{"compound": "bare Ru(0001) slab", "system": "reaction Ru(chd)(CO)3 → C9H7O3Ru* + H* (by C-H scission; Ru(chd)(CO)3 = tricarbonyl(1,3-cyclohexadiene)ruthenium) at a full inhibitor layer of butanethiol (bound by BuSH → C4H9S* + ½ H2; 5.7 per nm²), less one molecule per cell,, 1.57 nm² cell, gas at 10 Pa", "method": "transition-state theory on rev-vdW-DF2//r²SCAN+rVV10", "remark": "not checked against measurements; a product has no bond to the surface, and might desorb; an unconfirmed saddle; assumes that the H is carried off; with estimated vibrations", "lg(r_net / s⁻¹) per site, competing pathways excluded, T = 150 °C": -15.8, "lg(r_net / s⁻¹) per site, competing pathways excluded, T = 250 °C": -13.6, "lg(r_net / s⁻¹) per site, competing pathways excluded, T = 350 °C": -12.0}
{"compound": "amorphous SiO2 surface with an OH density of 4.1 nm⁻²", "system": "reaction C6H4N3* + H2 → benzotriazole + H* at a full inhibitor layer of benzotriazole (bound by benzotriazole + OH* → C6H4N3* + H2O; 2.1 per nm²), 1.45 nm² cell, gas at 10 Pa", "method": "transition-state theory on ωB97M-V//r²SCAN+rVV10", "remark": "r2SCAN+rVV10 missed its lab check on layers' densities and losses; one patch of a glass that a learned potential made; the slab has a lower form", "lg(r_net / s⁻¹) per site, competing pathways excluded, T = 150 °C": -17.9, "lg(r_net / s⁻¹) per site, competing pathways excluded, T = 250 °C": -14.1, "lg(r_net / s⁻¹) per site, competing pathways excluded, T = 350 °C": -11.4, "lg(r_net / s⁻¹) per site, competing pathways excluded, T = 450 °C": -9.5}
{"compound": "amorphous Si3N4 with 4.3 NH2 and 4.3 NH per 100 Å² of surface", "system": "reaction [C7H5O2]* + HfCl4 → Cl* + [C7H5O2]HfCl3 at a full inhibitor layer of benzoic acid (bound by PhCOOH + NH2* → C7H5O2* + NH3; 4.3 per nm²), less one molecule per cell,, 1.16 nm² cell, gas at 10 Pa", "method": "transition-state theory on ωB97M-V//r²SCAN+rVV10", "remark": "not checked against measurements; its edge-sharing tetrahedra may be unusually reactive; one patch of a glass that a learned potential made; the slab has a lower form; with estimated vibrations", "lg(r_net / s⁻¹) per site, competing pathways excluded, T = 150 °C": -14.1, "lg(r_net / s⁻¹) per site, competing pathways excluded, T = 250 °C": -11.7, "lg(r_net / s⁻¹) per site, competing pathways excluded, T = 350 °C": -10.1}
{"compound": "bare W(110) slab", "system": "reaction AlMe3 → C3H8Al* + H* (by C-H scission; AlMe3 = trimethylaluminium) at a full inhibitor layer of acetic acid (bound by AcOH → C2H3O2* + ½ H2; 7.4 per nm²), 1.48 nm² cell, gas at 10 Pa", "method": "transition-state theory on r²SCAN+rVV10", "remark": "not checked against measurements; assumes that the H is carried off; the inhibitors move aside, over an unknown barrier; with estimated vibrations", "lg(r_net / s⁻¹) per site, competing pathways excluded, T = 150 °C": -29.9, "lg(r_net / s⁻¹) per site, competing pathways excluded, T = 250 °C": -23.9, "lg(r_net / s⁻¹) per site, competing pathways excluded, T = 350 °C": -20.3}
{"compound": "bare Mo(110)", "system": "reaction MoO2Cl2 → MoO2Cl* + Cl* at a full inhibitor layer of phenol (bound by phenol → C6H5O* + ½ H2; 2.6 per nm²), 1.54 nm² cell, gas at 10 Pa", "method": "transition-state theory on optB88-vdW//r²SCAN+rVV10", "remark": "not checked against measurements; from a constrained structure, not a true saddle; the product can fall back, so it assumes a further step that takes 1 s; with estimated vibrations", "lg(r_net / s⁻¹) per site, competing pathways excluded, T = 250 °C": -13.2, "lg(r_net / s⁻¹) per site, competing pathways excluded, T = 400 °C": -13.5, "lg(r_net / s⁻¹) per site, competing pathways excluded, T = 550 °C": -13.6}
{"compound": "amorphous HfO2 surface with an OH density of 6.7 nm⁻²", "system": "reaction AlMe2(OiPr) → AlMe(OiPr)* + Me* (AlMe2(OiPr) = isopropoxodimethylaluminium), 1.19 nm² cell, gas at 10 Pa", "method": "transition-state theory on HSE06-D3(BJ)//r²SCAN+rVV10", "remark": "r2SCAN+rVV10 missed its lab check on sticking probabilities; includes a rearrangement of the surface; one patch of a glass that a learned potential made; the product can fall back, so it assumes a further step that takes 1 s; with estimated vibrations", "lg(r_net / s⁻¹) per site, competing pathways excluded, T = 150 °C": -5.2, "lg(r_net / s⁻¹) per site, competing pathways excluded, T = 250 °C": -4.2, "lg(r_net / s⁻¹) per site, competing pathways excluded, T = 350 °C": -3.6, "lg(r_net / s⁻¹) per site, competing pathways excluded, T = 450 °C": -3.1}
{"compound": "amorphous Al2O3 surface with an OH density of 7.2 nm⁻²", "system": "reaction [C4H10O3P]* + Mo(CO)6 → [C4H10O3P]Mo(CO)5* + CO at a full inhibitor layer of butylphosphonic acid (bound by BuPO3H2 + OH* → PC4H10O3* + H2O; 5.4 per nm²), 1.11 nm² cell, gas at 10 Pa", "method": "transition-state theory on r²SCAN+rVV10", "remark": "not checked against measurements; a higher saddle may lie on the way; from a constrained structure, not a true saddle; one patch of a glass that a learned potential made; the constraint may raise the top; the reference layer relaxed to a lower form; the slab has a lower form; with estimated vibrations", "lg(r_net / s⁻¹) per site, competing pathways excluded, T = 150 °C": -23.0, "lg(r_net / s⁻¹) per site, competing pathways excluded, T = 250 °C": -18.7, "lg(r_net / s⁻¹) per site, competing pathways excluded, T = 350 °C": -15.7}
{"compound": "bare Cu(111) slab", "system": "reaction SiH2I2 → SiHI2* + H* at a full inhibitor layer of butanethiol (bound by BuSH → C4H9S* + ½ H2; 6.1 per nm²), 1.48 nm² cell, gas at 10 Pa", "method": "transition-state theory on optB88-vdW//r²SCAN+rVV10", "remark": "not checked against measurements; a higher saddle may lie on the way; an unconfirmed saddle; assumes that the H is carried off; other bonds change too; the inhibitors move aside, over an unknown barrier; with estimated vibrations", "lg(r_net / s⁻¹) per site, competing pathways excluded, T = 250 °C": -21.6, "lg(r_net / s⁻¹) per site, competing pathways excluded, T = 400 °C": -16.5, "lg(r_net / s⁻¹) per site, competing pathways excluded, T = 550 °C": -13.3}